Computed values

## Sr₄MgZnSb₂As₂ (No. 8)
r²SCAN results
mean electron mass: 0.17 electron masses

## Cs2SrMgBi2 (P-4m2)
HSE results
mean electron mass: 0.13 electron masses

## SnPtS₂Se₂ (No. 8)
HISS results
mean electron mass: 0.41 electron masses

## Cs₂KRbIn₄O₄ (No. 1)
r²SCAN results
mean electron mass: 0.49 electron masses

## Na₃LuCl₆ (No. 148)
BLYP+D3 results
remark: doubtful
mean electron mass: 2.09 electron masses

## Cs₄Rb₄Te₃Se (No. 107)
GGA-PBEsol results
mean electron mass: 0.31 electron masses

## CaPb₄S₅ (No. 71)
r²SCAN results
mean electron mass: 0.28 electron masses

## B₄P₃As (No. 121)
GGA-PBEsol results
remark: doubtful: it relaxed to a cell whose proportions differ from the given one's by over 8%
mean electron mass: 0.30 electron masses